When substitutional F on the O site (2-fold site) in BaCl$_2$O$_8$ (space group Fddd) (1-in-32 replacement) is calculated with DSH, the calculated HOMO-LUMO gap is 5.726 eV, the total magnetization of the cell is 1 μB and the maximum atom-resolved spin moment is 0.372 μB.
When a neutral La vacancy in La2AgCu4Ge3 (space group P-4m2) (30-atom cell) is calculated with HSE06 hybrid DFT, the near-Fermi-level density of states (DOS, window half-width ≈ 0.4 eV) is 0.304 states/eV per atom.
We ran HISS on a neutral missing vanadium atom in O$_4$TaV (space group P2/c) (cell size N$_{atoms}$ = 24) (remark: doubtful) and found that its calculated largest spacing between adjacent energy levels near the Fermi level is 3.354 eV.
We ran HSE06+D3(BJ) on a free-standing 2D crystal of BiMgZn (space group C2/m) (1 layer thick) (remark: doubtful: it includes the strain energy of another functional's geometry) and found that its E$_{form}$ is 0.1 eV atom⁻¹.
When Br substituting for Se (site 3 of 3) in Ti5Se8 (space group C2/m) (1 in 16) is calculated with HSE06 hybrid DFT (remark: doubtful: the k-mesh, or the interpolation on it, may be too coarse), the near-Fermi-level density of states (DOS, window half-width ≈ 0.4 eV) is 0.400 states/eV per atom.
When monoclinic HfMo$_2$O$_8$ (space group C2/c) is calculated with GGA-PBEsol, the E$_{form}$ is -2.4 eV atom⁻¹.
When a neutral missing Au atom in AuHS (space group Aem2) (cell size N$_{atoms}$ = 48) is calculated with GGA-PBEsol, the calculated largest spacing between adjacent energy levels near the Fermi level is 1.889 eV and the calculated HOMO-LUMO gap is 0.000 eV.
We ran GGA-PBEsol on Mn$_2$Os$_2$Ta$_3$V (space group I4mm) and found that its E$_{form}$ is -0.3 eV atom⁻¹.
When O$_4$SiZn$_2$ (space group I$\bar{4}$2m) is calculated with MACE-MPA-0 (machine-learned potential), the Hill-averaged shear modulus G$_H$ is 36.92 GPa, the Hill-averaged Young's modulus is 98.59 GPa, the c$_{11}$ is 135.4 GPa, the c$_{12}$ is 78.35 GPa, the c$_{13}$ is 86.65 GPa and the c$_{33}$ is 123.7 GPa.
We ran r2SCAN meta-GGA on GaNi$_6$Ti (space group P4/mmm) and found that its V/N is 11 Å³ per atom.
Measurements on SnTe (NaCl structure (B1), Fm-3m) find a formation enthalpy of -61.2 kJ/mol (298 K). We ran r2SCAN+rVV10 on SnTe (space group Pnma) and found that its E$_{form}$ is -0.3 eV atom⁻¹.
We ran r2SCAN meta-GGA on Ag$_3$RbSe$_2$ (space group C2/m) and found that its E$_{form}$ is -0.5 eV atom⁻¹.
We ran HSE06 hybrid DFT on Te substituting for Sb (site 3 of 3) in In4AlSb5 (space group I-4m2) (4% Te) and found that its calculated largest spacing between adjacent energy levels near the Fermi level is 0.535 eV and its calculated HOMO-LUMO gap is 0.000 eV.
When a neutral missing As atom (site 2 of 2) in As$_3$TeY$_4$ (space group P6$_3$/mmc) (cell size N$_{atoms}$ = 48) is calculated with r2SCAN+SOC, the near-Fermi-level density of states (DOS, window half-width ≈ 0.4 eV) is 0.297 states/eV per atom.
We ran HSE06 hybrid DFT on the (101) face of CuHf$_4$P (space group P4/mcc) (8.1 Å thick layer) and found that its near-Fermi-level density of states (DOS, window half-width ≈ 0.2 eV) is 0.532 states/eV per atom.
When a neutral Zn-on-Mg antisite defect (site 2 of 2) in Cd$_3$Mg$_2$Te$_6$Zn (space group Cm) (36 atoms per supercell, pure elements as reference) is calculated with GGA-PBEsol, the ΔE$_f$ is 0.9 eV.
We ran GGA-PBEsol on As$_2$Cu$_2$KNaRb$_2$ (space group Pm) and found that its V/N is 28 Å³ per atom.
We ran r2SCAN meta-GGA on the (110) face of Al$_3$Sc$_5$ (space group P4/mmm) (8.8 Å thick layer) and found that its vacuum work function is 3.3 eV.
When a neutral Ga-on-Sb antisite defect (site 3 of 5) in ordered Ga$_{0.625}$Al$_{0.375}$Sb (space group Amm2) (32 atoms per supercell, pure elements as reference) is calculated with PET-OMAD-S (machine-learned potential), the ΔE$_f$ is 1.7 eV.
We ran r2SCAN meta-GGA on substitutional Sb on the Co site in AlCo$_2$Ta (space group Fm$\bar{3}$m) (1-in-16 replacement) and found that its near-Fermi-level density of states (DOS, window half-width ≈ 0.4 eV) is 0.214 states/eV per atom, its spin polarization around the Fermi energy is 76.75 %, its total magnetization of the cell is 18 μB and its maximum atom-resolved spin moment is 1.329 μB.
We ran optB86b-vdW on a neutral interstitial H atom in Al$_6$CuNi$_4$Rh (space group Amm2) (24 atoms per supercell, pure elements as reference) (remark: doubtful: it includes the strain energy of another functional's geometry) and found that its ΔE$_f$ is 0.9 eV.
When a neutral missing P atom (site 4 of 6) in Al$_2$InP$_3$ (space group P3m1) (48 atoms per supercell, pure elements as reference) is calculated with AM05 (remark: doubtful: it includes the strain energy of another functional's geometry), the ΔE$_f$ is 2.3 eV.
When Au$_2$Nb (space group Cmcm) is calculated with r2SCAN+SOC (remark: doubtful: it includes the strain energy of another functional's geometry), the E$_{form}$ is -0.2 eV atom⁻¹.
We ran HSE06 hybrid DFT on the (11$\bar{2}$0) face of AsC$_2$InV$_4$ (space group P$\bar{6}$m2) (6.0 Å thick layer) and found that its calculated E$_{gap}$ is 0.0 eV.
We ran DFT-LDA on W substituting for Mo (site 2 of 2) in VMo2TaS8 (space group Pmm2) (1 in 4) (remark: doubtful: it includes the strain energy of another functional's geometry) and found that its energy of substitution is 0.3 eV.
When substitutional Rh on the Ti site in Au$_2$Ti (space group I4/mmm) (1-in-9 replacement) is calculated with r2SCAN meta-GGA, the near-Fermi-level density of states (DOS, window half-width ≈ 0.4 eV) is 0.585 states/eV per atom, the spin polarization around the Fermi energy is 21.65 % and the maximum atom-resolved spin moment is 0.849 μB.
When a neutral Ca-on-Pb antisite defect in CaPbSe$_4$Sr$_2$ (space group P2/m) (cell size N$_{atoms}$ = 32) is calculated with r2SCAN meta-GGA, the mean outward displacement of first-shell atoms from the defect site is -0.067 angstrom and the maximum atomic displacement in the host lattice is 0.072 angstrom.
We ran HSE06 hybrid DFT on the (11$\bar{2}$0) face of AgAu$_2$SrZn$_2$ (space group P$\bar{3}$m1) (8.9 Å thick layer) and found that its vacuum work function is 3.7 eV.
We ran r2SCAN meta-GGA on a neutral vanadium self-interstitial in Ca$_2$N$_3$V (space group Cmc2$_1$) (cell size N$_{atoms}$ = 36) and found that its maximum atomic displacement in the host lattice is 2.039 angstrom.
We ran HSE06 hybrid DFT on a neutral Sb self-interstitial in LaMnO$_6$Sb (space group P312) (cell size N$_{atoms}$ = 27) and found that its calculated largest spacing between adjacent energy levels near the Fermi level is 2.120 eV, its calculated HOMO-LUMO gap is 0.000 eV, its total magnetization of the cell is 14 μB and its maximum atom-resolved spin moment is 3.989 μB.
We ran r2SCAN+D3(BJ) on the (11$\bar{2}$0) face of TaTiW (space group P3m1) (6.8 Å thick layer) and found that its specific surface energy is 3.1 J m-2.
When substitutional Cd on the Au site (9-fold site) in Au$_4$SrZn$_6$ (space group P$\bar{6}$m2) (doped with 8.33% cadmium) is calculated with HSE06 hybrid DFT, the near-Fermi-level density of states (DOS, window half-width ≈ 0.4 eV) is 0.329 states/eV per atom.